First-principles data

Crystal & System & Theory & Result \\
\hline
isolated neutral F–Rb atom pair & lowest-lying state found, unrestricted orbitals & scalar-relativistic r2SCAN & ⟨S²⟩ value at R = 1 Å 0.00; ⟨S²⟩ value at R = 1.1 Å 0.00; ⟨S²⟩ value at R = 1.2 Å 0.00; ⟨S²⟩ value at R = 1.3 Å 0.00; ⟨S²⟩ value at R = 1.4 Å 0.00; ⟨S²⟩ value at R = 1.5 Å 0.00 \\
isolated neutral Ni–Rb atom pair & lowest-lying state found, unrestricted orbitals & scalar-relativistic r2SCAN & ⟨S²⟩ value at R = 0.25 Å 0.76; ⟨S²⟩ value at R = 0.3 Å 0.76; ⟨S²⟩ value at R = 0.35 Å 0.76; ⟨S²⟩ value at R = 0.4 Å 3.76; ⟨S²⟩ value at R = 0.45 Å 3.75; ⟨S²⟩ value at R = 0.5 Å 0.77 \\
isolated neutral Mg–Tc atom pair & lowest-lying state found, unrestricted orbitals & scalar-relativistic r2SCAN & ⟨S²⟩ value at R = 1.8 Å 3.92; ⟨S²⟩ value at R = 2 Å 3.96; ⟨S²⟩ value at R = 2.2 Å 4.03; ⟨S²⟩ value at R = 2.4 Å 8.84 \\
isolated neutral Ni–Bi atom pair & lowest-lying state found, unrestricted orbitals & scalar-relativistic r2SCAN & ⟨S²⟩ value at R = 1.4 Å 3.76; ⟨S²⟩ value at R = 1.5 Å 3.76; ⟨S²⟩ value at R = 1.6 Å 0.76; ⟨S²⟩ value at R = 1.8 Å 0.76; ⟨S²⟩ value at R = 2 Å 0.89; ⟨S²⟩ value at R = 2.2 Å 3.76 \\
isolated neutral N–Cs atom pair & lowest-lying state found, unrestricted orbitals & scalar-relativistic r2SCAN & ⟨S²⟩ value at R = 0.2 Å 2.00; ⟨S²⟩ value at R = 0.25 Å 2.00; ⟨S²⟩ value at R = 0.3 Å 0.00; ⟨S²⟩ value at R = 0.35 Å 0.00; ⟨S²⟩ value at R = 0.4 Å 0.00; ⟨S²⟩ value at R = 0.45 Å 0.00 \\
isolated neutral Mn–Sr atom pair & lowest-lying state found, unrestricted orbitals & scalar-relativistic r2SCAN & ⟨S²⟩ value at R = 1.2 Å 0.75; ⟨S²⟩ value at R = 1.3 Å 0.75; ⟨S²⟩ value at R = 1.4 Å 0.76; ⟨S²⟩ value at R = 1.5 Å 0.77; ⟨S²⟩ value at R = 1.6 Å 3.82; ⟨S²⟩ value at R = 1.8 Å 3.97 \\
isolated neutral C–Zr atom pair & lowest-lying state found, unrestricted orbitals & scalar-relativistic r2SCAN & ⟨S²⟩ value at R = 0.125 Å 2.00; ⟨S²⟩ value at R = 0.15 Å 2.00; ⟨S²⟩ value at R = 0.2 Å 2.00; ⟨S²⟩ value at R = 0.25 Å 2.00; ⟨S²⟩ value at R = 0.3 Å 6.00; ⟨S²⟩ value at R = 0.35 Å 6.00 \\
isolated neutral Sc–Y atom pair & lowest-lying state found, unrestricted orbitals & scalar-relativistic r2SCAN & ⟨S²⟩ value at R = 2 Å 0.00; ⟨S²⟩ value at R = 2.2 Å 6.06; ⟨S²⟩ value at R = 2.4 Å 6.20 \\
isolated neutral Ba–Ta atom pair & lowest-lying state found, unrestricted orbitals & scalar-relativistic r2SCAN & ⟨S²⟩ value at R = 2.6 Å 8.85 \\
isolated neutral Nb–Sn atom pair & lowest-lying state found, unrestricted orbitals & scalar-relativistic r2SCAN & ⟨S²⟩ value at R = 0.35 Å 3.76; ⟨S²⟩ value at R = 0.4 Å 3.77; ⟨S²⟩ value at R = 0.45 Å 3.78; ⟨S²⟩ value at R = 0.5 Å 15.77; ⟨S²⟩ value at R = 0.6 Å 0.78; ⟨S²⟩ value at R = 0.7 Å 0.77 \\
isolated neutral Ti–Cu atom pair & lowest-lying state found, unrestricted orbitals & scalar-relativistic r2SCAN & ⟨S²⟩ value at R = 1.1 Å 3.77; ⟨S²⟩ value at R = 1.2 Å 3.78; ⟨S²⟩ value at R = 1.3 Å 3.78; ⟨S²⟩ value at R = 1.4 Å 3.77; ⟨S²⟩ value at R = 1.5 Å 3.76; ⟨S²⟩ value at R = 1.6 Å 3.77 \\
isolated neutral Mg–Tl atom pair & lowest-lying state found, unrestricted orbitals & scalar-relativistic r2SCAN & ⟨S²⟩ value at R = 0.25 Å 0.77; ⟨S²⟩ value at R = 0.3 Å 0.75; ⟨S²⟩ value at R = 0.35 Å 0.76; ⟨S²⟩ value at R = 0.4 Å 0.76; ⟨S²⟩ value at R = 0.45 Å 0.76; ⟨S²⟩ value at R = 0.5 Å 0.76 \\